1. Dy3Ni13B2 (space group P6/mmm): r2SCAN formation energy -0.43 eV per atom
2. GaAl2GeSiAs3 (space group R3m): r2SCAN formation energy -0.39 eV per atom
3. Dy3InSe6 (space group Pnnm): r2SCAN formation energy -1.79 eV per atom
4. TaW8 (space group I4/mmm): r2SCAN formation energy -0.05 eV per atom
5. KV2Mo2O8(AsO4) (space group P212121): r2SCAN+rVV10 formation energy -2.17 eV per atom
6. Lu8Sc7In4HfN20 (space group R3m): r2SCAN formation energy -1.66 eV per atom
7. Sr2BN2F (space group Pnma): r2SCAN formation energy -2.01 eV per atom
8. HgCd4TeSe4 (space group I-4): r2SCAN+rVV10 formation energy -0.58 eV per atom
9. BaW2O7 (space group P-3): r2SCAN+rVV10 formation energy -2.62 eV per atom
10. Sc5ON4 (space group I4/m): r2SCAN formation energy -2.46 eV per atom
11. VFe3Co4 (space group R-3m): r2SCAN formation energy -0.17 eV per atom
12. Li2CuSbSe4 (space group I-42m): r2SCAN+rVV10 formation energy -0.64 eV per atom
13. CsCuThSe3 (space group Cmcm): r2SCAN formation energy -1.57 eV per atom
14. Cr3Si4 (space group I4/mmm): r2SCAN formation energy -0.19 eV per atom
15. AgAu3Sc4O8 (space group Pmma): HSE06 formation energy -2.35 eV per atom
16. InSn4Te (space group R-3m): r2SCAN formation energy -0.15 eV per atom
17. CaAl2As2 (space group P63/mmc): r2SCAN formation energy -0.83 eV per atom
18. Li4GaAl3O8 (space group P1): r2SCAN formation energy -2.77 eV per atom
19. RbCr3O5 (space group P21/m): r2SCAN formation energy -2.30 eV per atom
20. Ni5Pt3 (space group P2/m): r2SCAN formation energy -0.10 eV per atom
21. CaB2O4 (space group I-4): HSE06 formation energy -2.74 eV per atom [measured: CaB2O4 (Pbcn): formation enthalpy -2031 kJ/mol (298 K)]
22. Ta3Sb5O16 (space group P1): r2SCAN formation energy -2.14 eV per atom
23. LaBi7S12 (space group P21/m): r2SCAN+rVV10 formation energy -0.71 eV per atom
24. Li2PbTeO6 (space group Pnn2): r2SCAN+rVV10 formation energy -1.53 eV per atom